First-principles data

SnSiGe2 [#8] by DFT-PBE → a 7.233 angstrom, b lattice parameter 4.174 angstrom, c lattice constant 7.256 angstrom, crystal density 4.694 g/cm³, mean nearest-neighbour distance 2.490 angstrom, average distance from Si to its 4 nearest neighbors 2.493 angstrom
BaSrTi2O6 [#44] by DFT-PBE → a 5.686 angstrom, b lattice parameter 7.928 angstrom, c lattice constant 5.720 angstrom, crystal density 5.367 g/cm³, mean nearest-neighbour distance 2.064 angstrom, average distance from Ti to its 6 nearest neighbors 2.010 angstrom
full-Heusler Co2MnGa, titanium-for-manganese substitution (Ti_Mn), 1 in every 8 substituted by DFT-PBEsol → a 5.649 angstrom, average distance from the dopant site to its 8 nearest neighbors 2.461 angstrom, change in cell volume per atom 0.862 %
Hf3TiCN3 [R3m], B substituting for N (site 1 of 3), 8.33% B by DFT-PBE → a 3.200 angstrom, c lattice constant 31.16 angstrom, average distance from the dopant site to its 6 nearest neighbors 2.250 angstrom, change in cell volume per atom 1.076 %